formula	space group	system	functional	remark	result
In3PAs2	P21	Mg substituting for In (site 2 of 3), 1 in 12	PET-MAD-S 1.6+D3(BJ) (machine-learned potential)	-	substitution energy -0.09 eV
Ti2FeAl3	P63/mmc	neutral Ti vacancy, 36-atom cell	r2SCAN meta-GGA	doubtful	mean outward shift of the defect site's first shell of neighbours 0.053 Å; largest shift of a host atom 0.295 Å
RaS2	C2/c, #15	substitutional As impurity at the S site, 1 in 16	DFT (PBEsol)	-	substitution energy 1.83 eV
stannite Cu2GeHgTe4	I-42m, #121	substitutional Tl impurity at the Hg site, 1 in 4	r2SCAN meta-GGA	-	lattice constant a 6.238 Å; lattice constant c 11.95 Å; mean distance from the doped site to its 4 nearest neighbours 2.981 Å; change in volume per atom 1.343 %